DFT results

Al5PAs4 (R3m, No. 160) ((0001) biaxial strain, ε = +1%) was studied in revTPSS, where its computed band-gap energy equals 1.4 eV.
Within HSE, Ta3VS8 (P3m1, No. 156) is found to have a computed band-gap energy of 0.0 eV.
Bi4O3S3 (P2/m, No. 10) was studied in SCAN, where its computed band-gap energy equals 0.7 eV.
Within HSE, W2Sn3S5Se5 (P3m1, No. 156) is found to have a computed band-gap energy of 0.0 eV.